## Pd₂CuIn (I4/mmm, No. 139), (112) surface plane
DFT-r2SCAN results
work function: 4.61 eV

## TaNb4W4 (I4/mmm), (310) surface
DFT-r2SCAN results
work function: 3.80 eV

## SrNiAl₄ (Cmcm, No. 63), (150) surface plane, NM calculation
DFT-r2SCAN results
work function: 3.52 eV

## Hf₄NiGe₄ (C2/m, No. 12), (11-2) surface plane, NM calculation
DFT-r2SCAN results
work function: 4.40 eV

## Sc4S3 (Cmmm), (201) surface
r2SCAN+rVV10 results
work function: 2.94 eV

## NiRhSn4 (P4/mmm), (100) surface, no spin
DFT-r2SCAN results
work function: 4.47 eV

## Nb2Mo (I4/mmm), (112) surface
DFT-r2SCAN results
work function: 3.80 eV

## LiN2 (P63/mmc), (11-20) surface
r2SCAN+rVV10 results
work function: 2.72 eV

## W₂Si (Fddd, No. 70), (013) surface plane
DFT-r2SCAN results
work function: 4.61 eV

## Cr₃Si₄ (I4/mmm, No. 139), (112) surface plane, NM calculation
DFT-PBEsol results
work function: 4.31 eV

## TaAu (P4/mmm, No. 123), (100) surface plane
DFT-r2SCAN results
work function: 4.70 eV

## Fe2CoSn (F-43m), (110) surface
DFT-r2SCAN results
work function: 4.50 eV

## Ce2NiRh3 (R-3m), (21-31) surface
DFT-r2SCAN results
work function: 3.17 eV

## Nd₃TiSb₅ (P6₃/mcm, No. 193), (21-30) surface plane
DFT-r2SCAN results
work function: 3.56 eV

## Hf2CuGa3 (Cm), (010) surface
DFT-r2SCAN results
work function: 4.44 eV

## fcc In, (110) surface plane
DFT-r2SCAN results
work function: 3.95 eV
expt.: In (phase not stated): work function = 4.12 eV (polycrystal or average over low-index faces)

## TaFe₂B₂ (I4/mmm, No. 139), (112) surface plane
DFT-r2SCAN results
work function: 4.82 eV

## YCu₂Ga₃ (P6/mmm, No. 191), (30-31) surface plane
r2SCAN+rVV10 results
work function: 4.18 eV

## Zr₃CuO (Cmcm, No. 63), (010) surface plane
r2SCAN+rVV10 results
work function: 3.72 eV

## WOs₃ (P6₃/mmc, No. 194), (20-21) surface plane
r2SCAN+rVV10 results
work function: 5.21 eV

## NiGeSb (P21/c), (010) surface, no spin
RPBE results
work function: 4.36 eV

## Er₂Rh₃Ga₅ (Ibam, No. 72), (110) surface plane
DFT-r2SCAN results
work function: 4.07 eV

## Hf2TcPd (Fm-3m), (111) surface
r2SCAN+rVV10 results
work function: 3.80 eV

## V₄MoMn (P4/mmm, No. 123), (102) surface plane
DFT-r2SCAN results
work function: 4.31 eV

## W₁₁Al₄ (P-1, No. 2), (001) surface plane
DFT-r2SCAN results
work function: 4.35 eV

## Hf₅Si₄ (P4₁2₁2, No. 92), (110) surface plane
DFT-r2SCAN results
work function: 4.42 eV

## Ca₂Pt₇ZnP₃ (I-4m2, No. 119), (114) surface plane
DFT-r2SCAN results
work function: 4.54 eV

## Nb₃Ge₂ (P6₃/mcm, No. 193), (0001) surface plane
DFT-r2SCAN results
work function: 4.04 eV

## Mn2VGa (Fm-3m), (110) surface
DFT-r2SCAN results
work function: 4.47 eV

## Ni₃In₂S₂ (R-3m, No. 166), (0001) surface plane, NM calculation
DFT-r2SCAN results
work function: 4.75 eV

## AlHf₃N₂ (P6₃/mmc, No. 194), (10-10) surface plane
DFT-r2SCAN results
work function: 3.41 eV

## Ni₇PtSi₈ (P-1, No. 2), (11-2) surface plane, NM calculation
DFT-r2SCAN results
work function: 5.17 eV